First-principles data

## monoclinic Cu2Y3Zn4 (space group C2/m, monoclinic), (0 0 1) face, 7.6 Å film
r2SCAN+SOC results
calculated energy band gap: 0.0 eV

## URu2Si2 (space group I4/mmm), (100) surface, 8.2 Å film
DFT (PBEsol) results
remark: not the ground state
calculated energy band gap: 0.0 eV
experiment: bulk URu2Si2 (I4/mmm): band gap = 0 eV (a metal, no gap)